DFT results

B20 nickel monosilicide [P213], Mg_{Ni}, 1 of 16 replaced
functional: DFT-LDA
density of states within about 0.4 eV of the Fermi level: 0.406 states/eV per atom

Ni2AuZn, (100)-oriented film, ca. 8 Å thick, in the ordered crystal's own setting, outermost Au sites occupied by Pt
functional: HSE06 hybrid DFT
spin polarisation near the Fermi level: 11.42 %
largest spin moment on one atom: 0.998 μB

zircon-type ScVO4 [I41/amd], Fe substituting for V, 12.5% Fe
functional: HSE06 hybrid DFT
lattice constant a: 6.769 Å
lattice constant c: 6.102 Å
mean distance from the doped site to its 4 nearest neighbours: 1.686 Å
change in volume per atom: -0.102 %

Y3InO [P63/mmc], La substituting for Y, 16.7% La
functional: HSE06 hybrid DFT
density of states within about 0.4 eV of the Fermi level: 0.708 states/eV per atom

trigonal Nb10Si6C [P-31m], V_{Nb}^{0} (site 2 of 3), 34-atom supercell, referenced to the pure elements
functional: HSE06 hybrid DFT
remark: doubtful: it includes the strain energy of another functional's geometry
defect formation energy: 2.14 eV

cubic CeRu4P12 [Im-3], P_{Ru}^{0}, 34-atom supercell, referenced to the pure elements
functional: GAM
remark: doubtful
defect formation energy: 2.85 eV

monoclinic CdGePAs [C2], Sb_{Ge}, 1 of 10 replaced
functional: DFT-LDA
remark: doubtful: it includes the strain energy of another functional's geometry
substitution energy: 1.08 eV

tetragonal Ba2Fe2OS2F2 [I4/mmm], V_{O}^{0}, 36-atom supercell
functional: r2SCAN meta-GGA
mean outward shift of the defect site's first shell of neighbours: -0.243 Å
largest shift of a host atom: 0.243 Å